{"compound": "Au4 In1 Sr1", "space_group": "F-43m, No. 216", "method": "rev-vdW-DF2", "atomic volume [Å³/atom]": 21.4}
{"compound": "C2 Si1 V1", "space_group": "Pmn21, No. 31", "system": "on the lattice of WSiC2", "method": "hybrid DFT (HSE06)", "calculated energy gap [eV]": 0.00}